formula & space group & system & theory & remark & result \\
\hline
amorphous InGaZnO4 & - & Ga atom (neighbours O at 1.86, 1.88, 1.95, 2.01 and 2.02 Å; nearest metal Zn at 2.79 Å; 2.38 Å from the defect) at an O vacancy (charge +2; the missing O was bonded to 1 In, 2 Ga and 1 Zn; nearest metals In at 2.3 Å, Zn at 2.3 Å, Ga at 2.4 Å, Ga at 2.7 Å and Ga at 2.9 Å) & r2SCAN & not checked against measurements; a learned potential made the glass; includes a lasting rearrangement of the glass; without the cell's charged background, about 0.2 eV higher per unit of positive charge; with the core hole its sign may differ & initial-state Ga 1s binding-energy shift (relative to its element's mean in the defect-free film) -0.11 eV; initial-state Ga 1s binding-energy shift (relative to the same atom without the defect) 0.35 eV \\
a-InZnO (In:Zn = 1:2) & - & O atom (neighbours Zn at 1.91 Å (which has 4 O), Zn at 1.94 Å (4 O), Zn at 1.97 Å (4 O), Zn at 2.01 Å (4 O)), non-defective cell, melt-quench realization 2 & HSE06 ΔSCF on r2SCAN geometries & not checked against measurements; a learned potential made the glass & core-level O 1s binding-energy shift (relative to its element's mean in the defect-free film) 0.23 eV \\
bare tungsten(110) & - & reaction Mo(PhEt)2 → C16H19Mo* + H* (by C-H scission; Mo(PhEt)2 = bis(ethylbenzene)molybdenum) at a full inhibitor layer of bis(dimethylamino)dimethylsilane (bound by SiMe2(NMe2)2 → SiC4H12N* + C2H6N*; 1.3 per nm²), less one molecule per cell,, lateral cell area 1.48 nm², under 10 Pa of gas & transition-state theory on r2SCAN+rVV10 & not checked against measurements; a structure isn't fully relaxed; crowded by its periodic images; with estimated vibrations & log10 of the net rate per site in s⁻¹, ignoring competing reactions (150 °C) 4.2; log10 of the net rate per site in s⁻¹, ignoring competing reactions (250 °C) 4.1; log10 of the net rate per site in s⁻¹, ignoring competing reactions (350 °C) 4.1 \\
gas-phase dissociative ionization e⁻ + SiHMe(OEt)2 → SiHMe(OEt)⁺ + OEt + 2 e⁻ & - & - & r2SCAN-D4//ωB97X-D3(BJ) & not checked against measurements; a structure keeps a stray imaginary mode & thermochemical threshold energy at 0 K 11.19 eV \\
monoclinic ZrO$_2$ & #14 & titanium-on-zirconium substitution, charge 0, atom: O with 1 Ti at 1.88 Å and 2 Zr at 2.14 to 2.21 Å, 1.9 Å from the defect & r2SCAN & - & Bader charge of O (ground state) -1.22 e; change in the Bader charge of O (from the perfect crystal) 0.08 e \\
elementary step BH$_3$* + F* → BH$_2$* + HF* on Mo(111) & - & - & harmonic transition-state theory on rev-vdW-DF2 & this method missed its lab check on barriers & log10 of the forward rate constant in s⁻¹ (200 °C, per site at unit coverages) -0.6; log10 of the forward rate constant in s⁻¹ (300 °C, per site at unit coverages) 1.8; log10 of the forward rate constant in s⁻¹ (400 °C, per site at unit coverages) 3.5; log10 of the backward rate constant in s⁻¹ (300 °C, per site at unit coverages) 12.2 \\
C$_4$H$_5$NO$_4$²⁻ in water & - & singlet; ligand, in any protonation state: L-aspartate & ωB97M-V/SMD//B3LYP-D4 with no outer waters & - & intrinsic atomic orbital charge on the most negative donor atom -0.79 e; intrinsic atomic orbital charge on the most positive H 0.290 e \\
the reactant complex of the gas-phase abstraction MoO2(acac)2 + H → MoO2(CH3C(O)CHC(CH2)O)(acac) + H2 & - & doublet; acac: acetylacetonate & r2SCAN-D4//ωB97X-D3(BJ) & not checked against measurements & enthalpy at 298 K relative to the separated reactants -2.9 kJ/mol \\
hydroxylated monoclinic HfO$_2$($\bar{1}$11) surface (2.3 terminal OH/nm², 2.3 bridging OH/nm²) & - & surface O atom (bonded to H and Hf, and to Si of the adsorbate; 0.2 Å above the adsorbate-free surface's top heavy atom) beside intact adsorbed Si(nPr)Cl3, at a coverage of 0.76/nm² & r2SCAN on r2SCAN+rVV10 geometries & at best metastable, as a reacted form is lower & Bader charge of O (ground state) -1.45 e; Bader charge of O (with the core hole, counting its charge) -0.92 e \\
GaN & #186 & hexagonal wurtzite, one-dimensional strain perpendicular to (0001), lateral cell dimensions kept constant & r2SCAN & not checked against measurements & ideal strength in uniaxial strain (first peak of the true stress) 33.4 GPa; engineering tensile strain at the peak stress 13 %; ratio of the ideal strength to the longitudinal modulus 0.084 \\
bare ruthenium(0001) & - & (1-ethyl-1,4-cyclohexadiene)(ethylbenzene)ruthenium adsorbed on a full inhibitor layer of pyridine (bound by pyridine → pyridine*; 2.5 per nm²), slab cell with a surface area of 1.57 nm² & r2SCAN+rVV10 & - & shortest distance from the molecule's H to an inhibitor's N 2.45 Å; height of the precursor's Ru above the undisturbed layer's top heavy atom 3.8 Å; net Bader charge of the adsorbed molecule 0.00 e \\
C15 HfW2 & Fd-3m & r2SCAN structure & LAK + Boltzmann transport with a constant mean free path & not checked against measurements & transverse orbital magnetoresistance Δρ/ρ (averaged over three axes, with field times mean free path at 100 T nm) 0.73 %; transverse orbital magnetoresistance Δρ/ρ (averaged over three axes, with field times mean free path at 1000 T nm) 25 %; longitudinal orbital magnetoresistance Δρ/ρ (averaged over three axes, with field times mean free path at 100 T nm) 0.11 %; longitudinal orbital magnetoresistance Δρ/ρ (averaged over three axes, with field times mean free path at 1000 T nm) 3.9 % \\
reaction of adsorbed cyclo[CH$_2$CHCHCHCHCHCHCH] with adsorbed O to adsorbed cyclo[CHCHCHCHCHCHCHCH] and OH on Cu(111) & - & - & harmonic transition-state theory on RPBE//rev-vdW-DF2 & - & log10 of the forward rate constant in s⁻¹ (200 °C, per site at unit coverages) 9.7; log10 of the forward rate constant in s⁻¹ (300 °C, per site at unit coverages) 10.3; log10 of the forward rate constant in s⁻¹ (400 °C, per site at unit coverages) 10.7; log10 of the backward rate constant in s⁻¹ (300 °C, per site at unit coverages) 4.3 \\
monoclinic (P21/c) Hf0.5Zr0.5O2 with Sc on 12.5% of the cation sites and compensating vacancies on 3.12% of the O sites & - & stress-free, one quasi-random Hf14Zr14Sc4O62 cell & LDA & not checked against measurements & energy relative to the polar Pca21 phase -33.5 meV per formula unit \\
amorphous-phase Si$_3$N$_4$ & - & reaction Si-N + H2S → Si-SH + H-N of one molecule with one Si-N bond, attack on the Si of an SiN4 unit at one 1.78 Å bond chosen for a low saddle point, leaving N shared by 3 Si at 116° and 125° to that bond & r2SCAN+rVV10 & this method missed its lab check on reaction energies; a learned potential made the glass; other bonds change too; the molecule splits at another bond first; the attacked bond doesn't fully break & reaction energy (from the free gas and the empty glass, negative if favourable) 2.46 eV \\
the gas-phase dissociation NiI → Ni + I & - & - & ωB97M-V//ωB97X-D3(BJ) & not checked against measurements; includes a large, rough spin-orbit shift & bond dissociation energy at 0 K 2.95 eV \\